DFT results

ZrNbGe2O8 (I-4m2, no. 119)
functional: MACE-MPA-0 (machine-learned potential)
VRH shear modulus G: 75.47 GPa
Hill-averaged Young's modulus: 199.5 GPa
elastic stiffness constant C11: 327.2 GPa
elastic stiffness constant C12: 65.67 GPa
elastic stiffness constant C13: 130.3 GPa
elastic stiffness constant C33: 399.7 GPa

niobium tungsten molybdenum silicide (NbWMoSi6) (I4mm, no. 107)
functional: PET-OMat-S (machine-learned potential)
VRH shear modulus G: 146.7 GPa
Hill-averaged Young's modulus: 350.9 GPa
elastic stiffness constant C11: 324.8 GPa
elastic stiffness constant C12: 140.2 GPa
elastic stiffness constant C13: 95.04 GPa
elastic stiffness constant C33: 425.8 GPa

ordered Hg0.5Zn0.5Se (P3m1, no. 156)
functional: PET-OMat-S (machine-learned potential)
VRH shear modulus G: 18.59 GPa
Hill-averaged Young's modulus: 49.34 GPa
elastic stiffness constant C11: 69.97 GPa
elastic stiffness constant C12: 36.90 GPa
elastic stiffness constant C13: 30.76 GPa
elastic stiffness constant C33: 91.44 GPa

Li2InGaO4 (C2/m)
functional: MACE-MPA-0 (machine-learned potential)
VRH shear modulus G: 55.37 GPa
Hill-averaged Young's modulus: 139.6 GPa
VRH Poisson's ratio: 0.261
vL (polycrystal): 5.693 km s⁻¹
transverse wave speed cT in a polycrystalline solid: 3.238 km s⁻¹
Debye temperature from elastic wave velocities: 492.3 K